[r²SCAN] Rb2TlLu(PO4)2 (P-3m1): volumetric mass density = 5.51 g/cc, decomposition energy (negative if stable) = 20 meV/atom, E_coh per atom = 5.27 eV atom⁻¹
[r²SCAN] trigonal N5 Na3 Sn2 Zr2 (P3m1): volumetric mass density = 5.09 g/cc, decomposition energy (negative if stable) = 25 meV/atom, E_coh per atom = 4.62 eV atom⁻¹
[r²SCAN] tetragonal Ca1 Ni4 Si2 (P42/mnm): volumetric mass density = 5.95 g/cc, decomposition energy (negative if stable) = 26 meV/atom, E_coh per atom = 4.80 eV atom⁻¹, D(EF) = 0.51 per eV per atom
[r2SCAN+rVV10] rhombohedral Ag3 Au1 O2 (R-3m): volumetric mass density = 5.19 g/cc, E_coh per atom = 3.01 eV atom⁻¹
[r2SCAN+U+rVV10] monoclinic Co2 O3 Rb1 (Cc): volumetric mass density = 4.89 g/cc
[r²SCAN] perovskite copper selenite: volumetric mass density = 5.37 g/cc, decomposition energy (negative if stable) = 15 meV/atom, E_coh per atom = 3.76 eV atom⁻¹
[r²SCAN] orthorhombic Mn2 Si6 Ti1 (C222), spin-paired calculation: volumetric mass density = 5.00 g/cc, E_coh per atom = 4.59 eV atom⁻¹
[r2SCAN+rVV10] tetragonal Br3 K1 Li2 (P-4m2): volumetric mass density = 3.07 g/cc, decomposition energy (negative if stable) = 24 meV/atom, E_coh per atom = 3.23 eV atom⁻¹